Computed values

v2-sregTM predicts that KAuSe2 (P4/mbm) has a calculated band gap of 1.05 eV.